DFT results

We ran r2SCAN-D4//ωB97X-D3(BJ) on gaseous Hacac (name: acetylacetone (enol)) (remark: not checked against measurements; more diffuse functions might bind the anion more; the ion is at best metastable) and found that its VDE of the anion is 0.11 eV.
When a Ga atom (bonded to 5 O at 1.85 to 2.07 Å) in amorphous ternary oxide containing indium and gallium in a mole ratio of 3 to 1 (pristine, quenched model 1) is calculated with HSE06 on r2SCAN geometries (remark: such values missed their lab check; a learned potential made the glass), the ⁷¹Ga quadrupolar coupling constant C_Q is -17.2 MHz.
We ran PBE0-D3(BJ) on gaseous AlCl2(NH2) and found that its Al-L bond length (L bound through Cl) is 2.081 Å, its Al-L bond length (L bound through N) is 1.746 Å, its IAO partial charge of the central Al atom is 1.13 e and its net Bader charge on the Al center is 2.42 e.
When a carbon–platinum defect pair (C(i)–Pt(Si)) in Si-I (charge +1, spin 1/2, about Cs symmetry, nucleus: Si with 4 Si at 2.34 to 2.37 Å, 3.43 Å from the atom with the most spin, mean of 2 alike) is calculated with DD-PBE0 on HSE06 geometries (remark: the isotropic part lacks core polarization), the ²⁹Si isotropic hyperfine coupling constant is -21.3 MHz and the anisotropic HF interaction constant b for ²⁹Si (defined by A∥ = a + 2b) is -3.50 MHz.
When a Zn atom (with a share of the trapped electrons; neighbours O at 1.95, 2.08 and 2.08 Å; nearest metal Ga at 2.38 Å; 2.48 Å from the defect) at interstitial H (charge -1; as a hydroxyl; nearest metals Zn at 2.4 Å, Zn at 2.5 Å, Ga at 2.5 Å, Zn at 2.8 Å and In at 3.1 Å) in In-Ga-Zn oxide (amorphous, 1:3:2 metal atomic ratio) is calculated with LAK ΔSCF on r2SCAN geometries (remark: not checked against measurements; a learned potential made the glass; metals trap two of the electrons, and in HSE06 such forms are almost never as stable as charge +1; includes a lasting rearrangement of the glass; without the cell's charged background, about 0.2 eV higher per unit of positive charge), the Zn 2p core-level shift (CLS) from the mean Zn binding energy in the pristine film is 0.12 eV.
We ran r2SCAN on a substitutional gallium impurity at the carbon site (Ga(C)) in 4H-SiC [No. 186] (4H, hexagonal C site, charge state -1) and found that its Ga-Si bond length (3 nearest Si atoms) is 2.13 Å, its Ga–Si bond-stretching stiffness for each of the 3 Si atoms closest to Ga is 17.3 eV/Å², its 4th shortest Ga–Si interatomic distance is 2.15 Å and its bond-stretching force constant k between Ga and its 4th closest Si atom is 15.6 eV/Å².
We ran RPBE on rescaled rev-vdW-DF2 geometries on subsurface interstitial O under the Al-terminated θ-CuAl2(001) surface (the most weakly bound atom of an adsorbed layer of 5.5 O atoms/nm² (4 per cell), with the others left on the surface, most stable site 2.15 to 4.3 Å deep) (remark: the same calculation in rev-vdW-DF2 missed its lab check on pure metals) and found that its E − E(O on surface) is 1.20 eV.
We ran PBEsol + defect scattering theory on a substitutional iron impurity at the cobalt site (Fe(Co)) in cubic CoSi2 [No. 225] (remark: not checked against measurements) and found that its dρ_0/dc (c → 0) is 1.11 μΩ cm per at.%.
When a free-standing (100) slab of monoclinic (P21/c) ZrO2 with 6 cation layers (4 H2O(ads) per side per cell, cell area 28 Å²) is calculated with HSE06 on r2SCAN+rVV10 geometries (remark: this method missed its lab check; some molecules are loosely bound and turn easily; sensitive to the arrangement of H; the k-mesh can miss a band edge), the bulk-referenced ionization potential on the side with the higher vacuum level is 8.58 eV and the IP (bulk VBM, lower-vacuum-level side) is 8.49 eV.
When F_i defect in amorphous In-Ga-Zn oxide, cation ratio In:Ga:Zn = 3:1:1 (site where it relaxes to a fluoride ion in the -1 charge state, d(F–In) = 2.15, 2.27, 2.38 Å, E_F = E_C, μ_F = ½E(F2)) is calculated with HSE06 (relaxed in HSE06) (remark: a learned potential made the glass; not checked against measurements; one site in one model; includes a lasting rearrangement of the glass), the E_form, charge state -1 is -2.64 eV.
When the reaction cyclo[CH2CH2CH2CH2CH2]* → cyclo[CH2CH2CH2CH2CH]* + H* on Ru(10-15) is calculated with optB88-vdW//rev-vdW-DF2 (remark: the same calculation in rev-vdW-DF2 missed its lab check), the forward activation barrier from the adsorbed reactant is 0.27 eV and the transition-state energy relative to the gas-phase reactant is -0.52 eV.
When the reaction Al(CH3CH(CH2)CH3)2(CH3)* → Al(CH3CH(CH2)CH3)(CH3)* + CH3CH(CH2)CH3* on Al-terminated γ-TiAl(110) is calculated with harmonic transition-state theory on rev-vdW-DF2 (remark: this method missed its lab check on barriers), the log10(k_f/s⁻¹) at 200 °C is 11.8, the log10(k_f/s⁻¹) at 300 °C is 12.1, the log10(k_f/s⁻¹) at 400 °C is 12.2, the log10(k_rev/s⁻¹) at 300 °C, per site at unit coverages is 9.3 and the log10 of the reaction probability per incident gas molecule at 300 °C is 0.0.
We ran HISS on a threefold-coordinated Si atom with one dangling bond and three C neighbours, near the interface between Al2O3 and 4H-SiC(0001) (0.9 Å into the 4H-SiC from interface 1, the Si face, (0001), of 4H-SiC against Al2O3, total charge +1, reaction: among the atoms of Si-H + H in a bond of the channel, a step that breaks C-H, Si-H and Al-O and forms O-H) (remark: one path at one site in one model; an end point may not be fully relaxed; not checked against measurements) and found that its energy of the initial state relative to the neutral dangling bond alone, H2 in the gas and a hole at the valence edge of 4H-SiC is -1.53 eV.
When pseudomorphic Zn on clean TiC(100) is calculated with RPBE (remark: the same calculation in r2SCAN+rVV10 missed its lab check on wetting), the wetting energy per atom for monolayer 1 (relative to unstrained bulk metal, negative if wetting is favorable) is 0.08 eV, the ΔE per atom for adding monolayer 2 from unstrained bulk metal is 0.00 eV, the ΔE per atom for adding monolayer 3 from unstrained bulk metal is -0.01 eV, the Δγ = (E_ML/sub − E_sub − N E_bulk)/A is 0.13 J/m² and the adsorption energy per atom of the first monolayer, free-atom reference (positive = exothermic) is 0.66 eV.
When a surface O atom (bonded to 2 H and Zn; donating 2 H bonds to O; 0.6 Å above the adsorbate-free surface's top heavy atom) beside intact adsorbed MoO2Cl2 on hydroxylated wurtzite ZnO(0001), with 5.6 bridging OH per nm² (coverage 0.92 per nm²) is calculated with r2SCAN ΔSCF on r2SCAN+rVV10 geometries (remark: its lab check passed, but had no case like this; the slab has an unscreened polarization field; partly dissociated, with a bond stretched by over 18%; the slab's own field lowers the top's lines by roughly 0.2 eV against the substrate's; a bond of the surface opens), the O 1s core-level binding energy (CLBE, from the surface's pre-adsorption vacuum level, aligned to one measured peak) is 536.09 eV, the O 1s BE shift from the substrate signal is 2.81 eV and the initial-state contribution to the substrate-referenced oxygen 1s binding-energy shift is 1.00 eV.
We ran transition-state theory on r2SCAN+rVV10 on the reaction Si-C + HF → Si-F + H-C of one molecule with one Si-C bond in hydrogenated amorphous silicon carbonitride (SiCN:H) with 21% H (modelled as Si46N32C26H28) (at one 1.88 Å bond picked as typical, with the attacked Si bonded to 4 C, and the leaving C to 1 H and 3 Si at angles of 92°, 113° and 137° to the bond) (remark: not checked against measurements; the glass is a bond-switching model; this glass's gap and easiest reactions may be those of defects; the highest of 2 saddles; no tunnelling or back reaction) and found that its common logarithm of the rate constant in s⁻¹ at T = 400 °C, given a molecule neighboring the bond is 5.4, its log₁₀ k_eff (effective rate per bond in s⁻¹, equilibrium with 1 bar gas, 400 °C) is -0.7, its common logarithm of the rate constant in s⁻¹ at T = 900 °C, given a molecule neighboring the bond is 8.3 and its log₁₀ k_eff (effective rate per bond in s⁻¹, equilibrium with 1 bar gas, 900 °C) is 2.0.
We ran r2SCAN+rVV10 on HF/chlorinated rutile-TiO2(110) (Cl_t 2.6 nm⁻², Cl_br 2.6 nm⁻²) (0.87 intact molecules per nm²) (remark: not checked against measurements; depends on the slab's thickness) and found that its adsorbate binding energy E_b (more negative = stronger binding) is -1.00 eV.
We ran HISS on O vacancy with added N near the amorphous Al2O3/amorphous InGa3Zn2O8 interface (at a depth of 0.4 Å in amorphous Al2O3 from interface 2) (remark: one site in one model; includes a wider rearrangement of the stack; a lower structure may be missing; an unsure charge correction; not checked against measurements) and found that its passivation reaction energy referenced to N2 molecules, with the Fermi level at mid-gap of amorphous InGa3Zn2O8 (negative = exothermic) is 0.80 eV and its defect passivation energy using NH3 precursor, 3/2 H2 released, mid-gap Fermi level of amorphous InGa3Zn2O8 (negative = energy released) is 2.02 eV.
When the Al vacancy on Al-terminated L12 Al3Lu(110) (ideal surface with the energetically preferred termination) is calculated with RPBE + transition-state theory with r2SCAN vibrations (remark: the same calculation in r2SCAN missed its lab check on pure metals' adatoms; this ideal face wouldn't be stable in equilibrium), the log10 of the defect diffusion coefficient along [001] in cm²/s at 300 °C is -7.0, the log10(δD_s / cm³ s⁻¹) at 100 °C along [001], stoichiometric crystal is -19.8, the log10(δD_s / cm³ s⁻¹) at 300 °C along [001], stoichiometric crystal is -16.2 and the log10(δD_s / cm³ s⁻¹) at 400 °C along [001], stoichiometric crystal is -15.2.
When the band of the antisymmetric deformation of CH3 bonded to Si (24 modes per cell) on α-cristobalite SiO2(101) with 2.4 OSiMe3 and 2.4 OH per nm² (1.6 nm² cell) is calculated with r2SCAN+rVV10 (remark: such values missed their lab check in r2SCAN+rVV10; one of several forms of this termination), the lowest harmonic frequency in the band is 1424 cm-1 and the upper end of the band's harmonic frequency range is 1470 cm-1.
When Ru at the Σ5 (210)[001] symmetric tilt grain boundary in bcc Mo (substituting on the most open Mo site, one solute atom per 0.89 nm²) is calculated with r2SCAN (remark: this method missed its lab check), the dopant or impurity segregation energy, bulk Mo substitutional site as zero (negative if trapped) is -0.44 eV.
When bis(tert-butylimido)bis(dimethylamido)molybdenum adsorbed on a full inhibitor layer of acetylacetone (enol) (bound by Hacac + NH2* → C5H7O2* + NH3; 3.4 per nm²), less one molecule per cell, on amorphous Si3N4 with 4.3 NH2 and 4.3 NH per nm² (1.16 nm² cell) is calculated with ωB97M-V//r2SCAN+rVV10 (remark: not checked against measurements; crowded by its periodic images; one patch of a glass that a learned potential made; the slab has a lower form), the energy of molecular adsorption, with negative values meaning bound is -1.00 eV.
When GaN, layered hexagonal, buckling suppressed by constraint, Y dopant on 33.3% of cation sites (epitaxially strained to the (0001) plane of the wurtzite phase at +2% biaxial strain, single Ga32Y16N48 SQS) is calculated with r2SCAN+rVV10 (remark: not checked against measurements), the a-axis lattice constant is 3.466 Å and the unit-cell parameter c is 4.964 Å.
We ran LDA on perovskite CaTiO3 with 2 Ti replaced by Sn in a supercell of 8 formula units (single quasirandom supercell with P21 symmetry at zero stress, pseudocubic axes a, b, c from shortest to longest) (remark: not checked against measurements) and found that its a-axis lattice constant is 3.789 Å, its cell length b is 3.807 Å, its c-axis length is 3.815 Å, its volume per f.u. is 55.01 Å3, its average M–X–M angle between connected octahedra is 150.8 ° and its maximum deviation from 90° of the angles between lattice vectors is 1.5 °.